Simulation summary

| compound | case | theory | remark | core-level O 1s binding energy (from the vacuum level of the adsorbate-free surface, calibrated to one measured line) [eV] | core-level O 1s binding-energy shift (relative to the substrate's own line) [eV] | final-state (screening) part of the O 1s shift (relative to the substrate's own line) [eV] |
|---|---|---|---|---|---|---|
| OH-terminated m-HfO$_2$($\bar{1}$11) (terminal OH: 2.3 nm⁻², bridging OH: 2.3 nm⁻²) | O atom (in C6H18HfN3O3; bonded to C, O and Hf) of the adsorbed product of the step O-Hf(NMe2)3* + O3 → O-Hf(NMe2)2(NMeCH2-OOOH)* (earlier: Hf(NMe2)4 binds at O-H and loses NMe2 as HNMe2), at a coverage of 0.76/nm² | r2SCAN ΔSCF on r2SCAN+rVV10 geometries | its lab check passed, but had no case like this; the product may have lower forms; less sure, as electrons probably drifted into a level that the hole pulls down | 538.28 | 3.08 | 0.28 |